{"formula": "MgPdAuZn", "case": "(110) film, about 13 Å thick", "xc": "r2SCAN", "computed VBM–CBM gap [eV]": 0.0}
{"formula": "BaCu2Si", "sg": "P63/mmc", "xc": "HSE06", "computed VBM–CBM gap [eV]": 0.0}